Q: What does r2SCAN give for ScHf2Si2 in No. 127?
A: The energy of formation is -0.78 eV per atom.

Task: estimate the r2SCAN result for Ca2Ir2Sb in C2/c.
Answer: permittivity at 633 nm (ε1) 4.8 and permittivity at 633 nm (ε2) 14

Q: What does r2SCAN give for InZrF5 in No. 14?
A: The electron density of states mass is 5.5 m_e, the effective density of conduction states at 300 K is 3.2e+20 per cm³, the distance to the next conduction band is 0.05 eV, the hole mass is 5.6 m_e, the hole density of states mass is 13 m_e and the effective density of valence states at 300 K is 1.1e+21 per cm³.

Task: estimate the r2SCAN+rVV10 result for Zn2Br3Cl in No. 25.
Answer: elastic constant (C11) 61.4 GPa, elastic constant (C12) 2.7 GPa, elastic constant (C13) 12.9 GPa, elastic constant (C22) 57.5 GPa, elastic constant (C23) 12.4 GPa and elastic constant (C33) 20.5 GPa

Task: estimate the r2SCAN result for Hf2Mn3Si in No. 12.
Answer: plasma frequency 3.14 eV, rms Fermi velocity 2.88 ×10⁵ m/s, resistivity times mean free path 15.8 ×10⁻¹⁶ Ω m², lowest plasma frequency 3.09 eV, highest plasma frequency 3.21 eV and resistivity times mean free path along best axis 14.7 ×10⁻¹⁶ Ω m²

Q: What does r2SCAN+rVV10 shifted to the HSE06 gap give for C7H7BrN2O in No. 4?
A: The refractive index at 589 nm (along a) is 1.77, the refractive index at 589 nm (along b) is 1.81 and the refractive index at 589 nm (perpendicular to the ab plane) is 1.93.

Task: estimate the r2SCAN result for PuRhBi in No. 62.
Answer: mean Bader basin volume (Pu) 22.1 Å³, mean Bader basin volume (Rh) 22.1 Å³ and mean Bader basin volume (Bi) 25.5 Å³

Q: What does r2SCAN give for Ce4Co2Sn5 in No. 12?
A: The states at the Fermi level per eV per atom of its element (Ce 5d) is 0.48, the states at the Fermi level per eV per atom of its element (Ce 4f) is 0.32, the states at the Fermi level per eV per atom of its element (Co 3d) is 0.73, the states at the Fermi level per eV per atom of its element (Sn 5s) is 0.016 and the states at the Fermi level per eV per atom of its element (Sn 5p) is 0.21.